Calculated properties

| Compound | Symmetry | Case | Functional | Remark | Result |
|---|---|---|---|---|---|
| Fe2IrNi2 | R-3m, #166 | - | GGA-PBEsol | not the ground state | net spin moment 1.17 μB per atom |
| CoCu | Pm-3m, #221 | - | PET-OMat-S (machine-learned potential) | - | C11 148.0 GPa; C12 173.9 GPa; C44 138.0 GPa |
| HfS4Sn | P21/m, #11 | - | r²SCAN | - | formation energy from the elements -0.99 eV atom⁻¹ |
| CoNi4Cu5 | P-6m2 | at 10 GPa | GGA-PBE | - | net spin moment 0.17 μB per atom |